At the optB88-vdW//rev-vdW-DF2 level, the reaction CuCl* + SiH3* → Cu* + SiH3Cl* on Cu(111) (remark: the same calculation in rev-vdW-DF2 missed its lab check; the saddle is only one stage's, and another may be higher; DFT didn't follow the whole path) shows an activation energy relative to the separately adsorbed reactants of 0.62 eV.

According to optB88-vdW//rev-vdW-DF2, CH3C(O)CHC(CH2)O* + O* -> CH2C(O)CHC(CH2)O* + OH* on Ni (111) (remark: the same calculation in rev-vdW-DF2 missed its lab check; the barrier may be too low, as DFT didn't follow the whole path) has an activation energy relative to the separately adsorbed reactants of 0.96 eV.

At the rev-vdW-DF2 level, the reaction Al(CH3)2BrCl* + TaBr4* → Ta(CH3)Br4* + Al(CH3)BrCl* on Al-terminated Al3Ta(110) (remark: this method missed its lab check; only an estimate, as no saddle converged) shows an activation energy relative to the separately adsorbed reactants of 1.86 eV.

At the r2SCAN+rVV10//rev-vdW-DF2 level, the step from cyclo[CH(O)CH2CHCHCHCH]* and O* (initial state) to cyclo[CCH2CH(O)CHCHCH]* and OH* (final state) on the Mo(110) facet (remark: the same calculation in rev-vdW-DF2 missed its lab check) shows an activation energy relative to the separately adsorbed reactants of 1.60 eV.

At the optB88-vdW//rev-vdW-DF2 level, the reaction between adsorbed Si2H6 and adsorbed Cl giving adsorbed SiH3SiH2 and adsorbed HCl on Si-terminated C49-TiSi2(021) (indexed with a < c < b) (remark: the same calculation in rev-vdW-DF2 missed its lab check; DFT didn't follow the whole path) shows an activation energy relative to the separately adsorbed reactants of 0.99 eV.

At the optB88-vdW//rev-vdW-DF2 level, the reaction of adsorbed hfac with adsorbed NH3 to give adsorbed Hhfac and adsorbed NH2 on Rh(211) (Hhfac: hexafluoroacetylacetone (enol), hfac: hexafluoroacetylacetonate) (remark: the same calculation in rev-vdW-DF2 missed its lab check; a lower minimum lies just before the saddle) shows an activation energy relative to the separately adsorbed reactants of 0.94 eV.

At the r2SCAN+rVV10//rev-vdW-DF2 level, CCHCHCHC* + O* -> CCHCCHC* + OH* on Ru (0001) (remark: the same calculation in rev-vdW-DF2 missed its lab check; the barrier may be too low, as DFT didn't follow the whole path) shows an activation energy relative to the separately adsorbed reactants of 2.64 eV.

According to r2SCAN+rVV10//rev-vdW-DF2, NH2* + O* -> NH* + OH* on Al/Sc-terminated Al3Sc (111) (remark: the same calculation in rev-vdW-DF2 missed its lab check) has an activation energy relative to the separately adsorbed reactants of 1.03 eV.